Crystal; Space group; System; Functional; Computed minimum vertical band gap [eV]
ZrSiC₂; R3m; -0.8% uniaxial deformation along [0001]; HSE06@PBE; 1.851